First-principles data

PET-OMat-S (machine-learned potential) gives Ag2CdSiSe2Te2 (Pm) a shear modulus (VRH average) of 14.04 GPa, a Hill-averaged Young's modulus of 37.77 GPa, a maximum zone-centre vibrational frequency of the computational cell of 375.8 cm⁻¹, an energy per atom referenced to the Fmm2 atomic arrangement of -0.416 meV atom⁻¹, a Poisson's ratio from the Hill-averaged bulk and shear moduli of 0.345 and a longitudinal sound velocity v_l (polycrystalline) of 3.303 km/s.
SevenNet-0 (machine-learned potential) gives TiCu3Al2 (P63/mmc, No. 194) a shear modulus (VRH average) of 14.12 GPa, a Hill-averaged Young's modulus of 40.83 GPa, an elastic stiffness coefficient c11 of 174.1 GPa, an elastic stiffness coefficient c12 of 148.7 GPa, an elastic stiffness coefficient c13 of 93.79 GPa and an elastic stiffness coefficient c33 of 144.8 GPa.